Computed values

formula & symmetry & functional & remark & computed offset of the absorption onset above the band gap [eV] & direct-transition absorption onset at α = 10 × 10⁴ cm⁻¹ [eV] & direct optical absorption coefficient α at λ = 589 nm [per μm] & ideal solar cell efficiency η (thickness L = 0.5 μm, direct absorption) [%] \\
\hline
orthorhombic GePTe & Pnna & r2SCAN+rVV10 shifted to the HSE06 gap & - & 0.29 & 2.34 & 3.3 & 21.3 \\
rhombohedral ErTlSe2 & R-3m & r2SCAN+rVV10 shifted to the HSE06 gap & 4f levels left out & 1.25 & 3.34 & 0.00 & 3.6 \\
orthorhombic Cu4BaSe3 & Cmcm & r2SCAN shifted to the HSE06 gap & - & 0.51 & 2.21 & 8.3 & 16.6 \\
monoclinic VNaCs2S4 & P21/m & r2SCAN+rVV10 shifted to the HSE06 gap & - & 0.07 & 2.88 & 0.00 & 8.5 \\